Computed values

monoclinic hafnium dioxide [P2_1/c, monoclinic], gold incorporated on the hafnium sublattice, net magnetization 1 μB (q = -4), 0 μB (q = -5) by DD-r2SCAN (remark: it has rearranged away from the named sites; one charge is never the lowest (negative U); an unsure charge correction) → transition level above valence band (-4/-5) 4.70 eV, transition level below conduction band (-4/-5) 1.88 eV
4H-silicon carbide, rhodium incorporated on the silicon sublattice, most favourable atomic arrangement for each defect charge by DD-r2SCAN (remark: not checked against measurements) → transition level above valence band (0/-1) 2.35 eV, pressure coefficient of the transition level's height above the valence band (0/-1) 8 meV/GPa, pressure coefficient of the transition level's depth below the conduction band (0/-1) -5 meV/GPa